First-principles data

- CH/HfS3 van der Waals heterostructure: r2SCAN+rVV10 with HSE06 band edges (remark: unreliable, as it has next to no gap) CBO (CH − HfS3) 3.55 eV
- In2Se3-tet/WS2 van der Waals heterostructure: r2SCAN+rVV10 with HSE06 band edges CBO (In2Se3-tet − WS2) -0.173 eV